tetragonal Pt₄NiCu₅ (space group No. 123) by DFT-PBEsol → energy of formation -0.07 eV per atom
orthorhombic SrRuS₃ (space group No. 62) by DFT-PBEsol → density 4.954 g/cm³, mean distance to the nearest neighbour 2.479 Å, lattice constant a 6.703 Å, lattice constant b 9.277 Å, lattice constant c 6.142 Å, mean distance from the S site to its 2 nearest neighbours 2.394 Å
Cu5In4 (space group I4/mmm) by DFT-r2SCAN → energy of formation 0.10 eV per atom
rhombohedral IrBO₃ (space group No. 167) by DFT (LDA) → volume 8.9 Å³ per atom
tetragonal Ba₃ZnP₂O (space group No. 123), at 3 GPa by DFT-HSE06 → calculated band gap 1.05 eV
tetragonal Pt₅NiZn₄ (space group No. 123) by BEEF-vdW → net moment 0.09 μB per atom
tetragonal Hf₅Mn₄Cu (space group No. 123), -2.4% uniaxial strain along [110] by HSEsol → density of states within about 0.2 eV of the Fermi level 0.576 states/eV per atom, spin polarisation near the Fermi level -38.76 %, largest spin moment on one atom 3.267 μB
trigonal Ti₃TaZn₂C₂ (space group No. 156) by PET-MAD-S 1.6 (machine-learned potential) → energy of formation -0.65 eV per atom
trigonal KCrOsO₆ (space group No. 149) by DFT-HSE06 → net moment 0.33 μB per atom
trigonal Fe₂In₃ (space group No. 164), -1% biaxial strain in the (0001) plane by DFT-r2SCAN → volume 18.9 Å³ per atom
pseudowollastonite-type SrSiO₃, -1.5% biaxial strain in the (010) plane by DFT-PBEsol → mean electron mass 0.46 electron masses
hexagonal Co₃Cu (space group No. 187), -1.6% biaxial strain in the (0001) plane by rSCAN → density of states within about 0.2 eV of the Fermi level 0.835 states/eV per atom, mean Fermi velocity 3.213 10⁵ m/s, spin polarisation near the Fermi level -69.32 %, largest spin moment on one atom 1.767 μB
tetragonal Ta₂WFe (space group No. 123), no spin by DFT-HSE06 → calculated band gap 0.00 eV
Cs2Eu2PAs (space group P4mm) by DFT-PBEsol → energy of formation -0.80 eV per atom
tetragonal NpS₂ (space group No. 129) by DFT-HSE06 → calculated band gap 0.00 eV
monoclinic Nb₂PdS₄ (space group No. 12) by PET-MAD-S 1.6 (machine-learned potential) → lowest optical phonon at the zone centre (negative if imaginary) 80.21 cm⁻¹
tetragonal LiAlSe₂ (space group No. 122), -0.8% uniaxial strain along [100] by SCAN → mean electron mass 0.40 electron masses
Ag5Pd3 (space group Amm2) by DFT-r2SCAN → density 10.91 g/cm³, mean distance to the nearest neighbour 2.810 Å, lattice constant a 2.842 Å, lattice constant b 5.685 Å, lattice constant c 16.18 Å, mean distance from the Pd site to its first shell of neighbours 2.822 Å
monoclinic ordered In₀.₄Ga₀.₆Sb (space group No. 8) by PBEsol+D3 (remark: doubtful: it includes the strain energy of another functional's geometry) → energy of formation -0.09 eV per atom
TiNbSe2Te2 (space group P3m1) by HISS → density of states within about 0.2 eV of the Fermi level 0.429 states/eV per atom
Mn2V2O7 (space group C2/c) by DFT-r2SCAN → net moment 0.91 μB per atom
Sc3Sn (space group Pm-3m) by DFT-PBEsol → density of states within about 0.2 eV of the Fermi level 1.986 states/eV per atom, mean Fermi velocity 1.780 10⁵ m/s, shear modulus (Hill average) 33.16 GPa, Young's modulus (Hill average) 85.94 GPa, elastic constant C11 99.71 GPa, elastic constant C12 55.39 GPa
Hf2FeCo3 (space group P63/mmc) by DFT-r2SCAN → volume 13.9 Å³ per atom
L12 UIr₃ by PET-OMat-S (machine-learned potential) → longitudinal speed of sound in a polycrystal 4.635 km/s, transverse speed of sound in a polycrystal 2.562 km/s, elastic Debye temperature 333.3 K [measured: Debye temperature = 293 K (AuCu3 type, polycrystal, calorimetric, low-temperature specific heat)]